{"compound": "O vacancy near the interface of orthorhombic HfO2(100) on amorphous SiO2", "system": "4.6 Å deep in the a-SiO2 layer measured from interface 2, bonded to 2 Si", "method": "HSE06", "remark": "one site in one model; a metastable level; not converged with the cell's size; this method missed its lab check; includes rebonding", "frozen-geometry +1 → +2 transition level above the valence-band top of orthorhombic HfO2 [eV]": 0.48, "Franck-Condon relaxation energy in charge state +2 after the vertical transition from +1 [eV]": 3.17, "mass-weighted displacement ΔQ between charge states +2 and +1 [amu^½ Å]": 11.3}